diamond cubic Si (space group Fd-3m), interstitial Ta, charge +2, spin 3/2, about Td symmetry, nucleus: Ta with 10 Si at 2.49 to 2.79 Å, part of the defect and with the most spin by HSE06 hybrid DFT (remark: transition-metal guests' couplings missed their lab check; sensitive to the k-mesh; much of the isotropic part may be the PAW potential's error; the PAW potential made test molecules' isotropic parts too large; the orbital term is left out, and may be large; the isotropic part lacks core polarization; in a test radical the isotropic part was over 25% off the all-electron value) -> isotropic hyperfine coupling constant of ¹⁸¹Ta -97.1 MHz